First-principles data

[r²SCAN] Y2MoO5 (Pnma), (001) surface: surface energy σ = 1.2 J m⁻²